[optB88-vdW] LaBiIn2O6 [Imm2]: V/N = 14.7 Å³/atom
[r2SCAN] Al1 B3 N3 Sb1 [No. 8]: V/N = 12.4 Å³/atom
[LDA] Cu2InBSe4 [I-4]: V/N = 19.5 Å³/atom
[LAK] ordered MgS0.2Te0.8 [No. 119]: V/N = 31.9 Å³/atom